Computed values

crystal  case  functional  remark  result
F-covered AlN(0001) (3 F per 4 topmost Al)  Cl atom (bonded to Al, and to Al of the surface) of intact adsorbed AlMe2Cl, adsorbed at an areal density of 1.00/nm²  HSE06 ΔSCF on r²SCAN+rVV10 geometries  not checked against measurements; the slab has an unscreened polarization field; at best metastable, as a reacted form is lower; a bond of the surface opens  Cl 2p3/2 core-electron binding-energy shift relative to molecular dimethylaluminium chloride in the gas phase, Cl bound to Al 0.91 eV
(101) surface of α-cristobalite SiO2 with a single-silanol density of 4.9 nm⁻²  Cl atom (bonded to Al; accepting 2 H bonds from O) of intact adsorbed AlEt2Cl, adsorbed at an areal density of 0.61/nm²  PBEsol ΔSCF on r²SCAN+rVV10 geometries  not checked against measurements  core-level Cl 2p3/2 binding-energy shift (relative to Cl bonded to Al in gaseous AlEt2Cl) -0.65 eV
bare monoclinic ZrO2(-111)  Cl atom (bonded to Ti, and to Zr of the surface; one of 3 alike) of intact adsorbed TiCl4, coverage 0.75 per nm²  PBEsol ΔSCF on r²SCAN+rVV10 geometries  not checked against measurements  chemical shift ΔE_b of the chlorine 2p3/2 binding energy relative to chlorine bonded to titanium in TiCl4 vapour -1.98 eV
adsorbate-free Si(100) with buckled Si-Si dimers in a p(2×2) arrangement  Cl atom (bonded to Mo) of intact adsorbed MoCl5, adsorbed at an areal density of 0.85/nm²  r²SCAN ΔSCF on r²SCAN+rVV10 geometries  not checked against measurements; may be in another magnetic state; at best metastable, as a reacted form is lower; less sure, as electrons probably drifted into a level that the hole pulls down  chemical shift ΔE_b of the chlorine 2p3/2 binding energy relative to chlorine bonded to hydrogen in HCl vapour -3.74 eV; final-state term of ΔBE(Cl 2p3/2) vs. gas-phase HCl (reference Cl bonded to H) -3.75 eV
hydroxylated (-111) face of monoclinic-phase HfO2 bearing 2.3 terminal and 2.3 bridging OH groups per square nanometer  Cl atom (bonded to Ta, and to Hf of the surface; Cl-Ta 2.53 Å, Cl-surface Hf 2.89 Å) of intact adsorbed TaCl5, adsorbed at an areal density of 0.76/nm²  r²SCAN ΔSCF on r²SCAN+rVV10 geometries  not checked against measurements; a bond of the surface opens  Cl 2p3/2 chemical shift referenced to gas-phase TaCl5, mean of 5 Cl bonded to Ta -2.17 eV; initial-state term of the Cl 2p3/2 core-level binding-energy shift relative to Cl with an Ta neighbour in gaseous TaCl5, averaged over 5 such atoms -1.07 eV; final-state component of the Cl 2p3/2 core-level shift (CLS) vs. Cl bonded to Ta in gas-phase TaCl5, mean of 5 such atoms -1.10 eV
amorphous Al2O3 bearing 7.2 fluorine atoms per square nanometer  Cl atom (bonded to Cl) of intact adsorbed Cl2, adsorbed at an areal density of 0.90/nm²  HSE06 ΔSCF on r²SCAN+rVV10 geometries  not checked against measurements; one small patch, and a learned potential made the glass; the surface is metastable, as it has a lower form; less sure, as electrons probably drifted into a level that the hole pulls down  BE(Cl 2p3/2) − BE(Cl 2p3/2, Cl bonded to Cl in Cl2 gas) -0.44 eV
bare Cu(100)  Cl atom (bonded to Zr, and to Cu of the surface; one of 4 alike) of intact adsorbed ZrCl4, coverage 0.99 per nm²  PBEsol ΔSCF on r²SCAN+rVV10 geometries  not checked against measurements  Cl 2p3/2 binding energy shift relative to Cl bonded to Zr in gas-phase ZrCl4 (work function of the adsorbate-free surface added) -2.69 eV
β-Si3N4 (10-10) surface without adsorbates  Cl atom (bonded to H, and to Si of the surface) of intact adsorbed HCl, adsorbed at an areal density of 0.76/nm²  PBEsol ΔSCF on r²SCAN+rVV10 geometries  not checked against measurements; at best metastable, as a reacted form is lower; less sure, as electrons probably drifted into a level that the hole pulls down  chemical shift ΔE_b of the chlorine 2p3/2 binding energy relative to chlorine bonded to hydrogen in HCl vapour 0.59 eV
clean wurtzite ZnO(10-10)  Cl atom (bonded to 2 Zn of the surface) of reacted BCl3 (split into BCl2 (on O and Zn) and Cl (on Zn)), adsorbed at an areal density of 0.75/nm²  HSE06 ΔSCF on r²SCAN+rVV10 geometries  not checked against measurements; other products may be lower  chemical shift ΔE_b of the chlorine 2p3/2 binding energy relative to chlorine bonded to boron in BCl3 vapour -3.15 eV
(111)-oriented TiN with O on every N site of the next growth layer and H attached to one of every three such O atoms  Cl atom (in Cl3Ti; bonded to Ti; one of 3 alike) of the adsorbed product of the step O-H* + TiCl4 → O-TiCl3* + HCl, adsorbed at an areal density of 1.08/nm²  PBEsol ΔSCF on r²SCAN+rVV10 geometries  not checked against measurements; an idealized termination; the product may have lower forms  Cl 2p3/2 binding energy shift relative to Cl bonded to Ti in gas-phase TiCl4 (work function of the adsorbate-free surface added) -4.52 eV